Computed values

[transition-state theory on RPBE with r²SCAN+rVV10's prefactor] isolated Cu adatom on Cu(111) with 0.25 ML of Ta substituted into the surface layer (remark: not checked against measurements; the added element's arrangement is assumed): hopping rate per path in the easiest direction at 25 °C = 5.3e+09 s⁻¹, hopping rate per path in the easiest direction at 100 °C = 1.9e+10 s⁻¹, hopping rate per path in the easiest direction at 250 °C = 8.2e+10 s⁻¹